At the r²SCAN ΔSCF on r²SCAN+rVV10 geometries level, a Ti atom (in C6H18N3Ti; bonded to 3 N, and to N of the surface) of the adsorbed product of the step N-H* + Ti(NMe2)4 → N-Ti(NMe2)3* + HNMe2 on (0001) surface of β-Si$_3$N$_4$ with NH$_2$ and NH coverages of 6.0 and 6.0 nm⁻² (surface coverage 0.67 nm⁻²) (remark: not checked against measurements; the product may have lower forms; less sure for a transition metal in a compound) shows an initial-state part of the Ti 2p3/2 shift (relative to Ti bonded to 4 N in gaseous Ti(NMe2)4) of 0.27 eV.
At the scalar-relativistic CCSD(T) level, an isolated pair of neutral Sb and Lu atoms (lowest electronic state found, spin-unrestricted) (remark: unlike r2SCAN's) shows a number of excess majority-spin electrons at a distance of 1.3 Å of 0.00 and a number of excess majority-spin electrons at a distance of 1.4 Å of 0.00.
Experimentally, WN (δ, WC-type, P-6m2) has a formation enthalpy of -24.5 kJ/mol (298 K). At the r2SCAN level, WN in Pm-3m, No. 221 shows a ΔE$_f$ of -0.45 eV atom⁻¹.
At the harmonic transition-state theory on rev-vdW-DF2 level, the reaction H2O* → OH* + H* on Rh(111) precovered with 9.9 CO per nm² (1.01 nm² cell) (remark: this method missed its lab check on clean surfaces' barriers) shows a log10 of the forward rate constant in s⁻¹ at 200 °C of -0.7, a log10 of the forward rate constant in s⁻¹ at 300 °C of 1.8, a log10 of the forward rate constant in s⁻¹ at 400 °C of 3.5, a 300 °C reverse rate constant per site at unit coverages, log10(k/s⁻¹) of 7.7 and a base-10 logarithm of the reaction probability per incident gas molecule at 300 °C, if not blocked by the layer of -8.1.
At the ωB97M-V//ωB97X-D3(BJ) level, loss of neutral SH from PH$_2$(SH)⁻ to form PH$_2$⁻ in the gas phase (remark: not checked against measurements) shows a dissociation energy D_0 of 1.63 eV.
According to r2SCAN, a Zn atom (bonded to 4 O at 1.88 to 2.07 Å) in amorphous indium gallium zinc oxide with an atomic ratio of In:Ga:Zn = 1:3:2 (pristine, quenched model 1) (remark: such values missed their lab check; a learned potential made the glass) has a C_Q(⁶⁷Zn) of -22.4 MHz and an EFG asymmetry parameter η of 0.89.
According to r2SCAN, a vacancy of Hf in monoclinic HfO2 in P21/c (net spin 1 μB at charge +1 and 0 μB at charge 0) (remark: the same atoms are lower as another defect) has a ΔQ (+1/0) of 2.80 amu^½ Å and a largest atomic displacement between the +1 and 0 charge states of 0.15 Å.
At the ωB97X-D3(BJ) level, gaseous Sn(tBu)(NMe2)2 (name: (tert-butyl)bis(dimethylamido)tin) shows a r(Sn-C) (center to ligand) of 2.208 Å, a r(Sn-N) (center to ligand) of 2.040 Å, a smallest angle subtended at tin by its carbon and nitrogen neighbours of 103 degrees, a largest ∠C–Sn–N of 108 degrees and a N–Sn–N angle of 101 degrees.
According to RPBE//rev-vdW-DF2, the Rh(C$_2$H$_4$)$_2$* → Rh(C$_2$H$_4$)* + C$_2$H$_4$* step on Si-terminated RhSi(011), MnP prototype, with b < a < c has a transition-state energy relative to the adsorbed reactant of 0.73 eV.
According to ωB97X-D3(BJ), gaseous P(OH) (name: hydroxophosphorus) has a Hirshfeld charge on P of 0.06 e, a Hirshfeld charge on the OH ligand of -0.06 e, a Hirshfeld spin density on P of 1.76 and a Hirshfeld spin on the coordinated OH group of 0.24.
At the LAK + defect scattering theory level, Br on W's site in W in Im-3m (remark: spin-orbit coupling would change it) shows a residual resistivity increase per at.% of defects, dilute limit of 11.5 μΩ cm per at.%.
At the optB88-vdW//r²SCAN+rVV10 level, the reaction O-H* + MoCl5 → O-MoCl4* + HCl at a full inhibitor layer of dichlorodimethylsilane (bound by SiMe2Cl2 + H* → SiC2H6Cl* + HCl; 3.6 per nm²), less one molecule per cell, on a-Al$_2$O$_3$ with an OH site density of 7.2 sites/nm² (surface cell area 1.11 nm²) (remark: not checked against measurements; one patch of a glass that a learned potential made; the slab has a lower form) shows a transition-state energy relative to the separated reactants of 0.43 eV, an activation barrier from the adsorbed state of 1.30 eV, a TS energy on the inhibited surface relative to that on the uninhibited surface, each at its best site of 1.66 eV, a ΔE, separated reactants → adsorbed products of -0.12 eV and an E(separated products) − E(separated reactants) of -0.44 eV.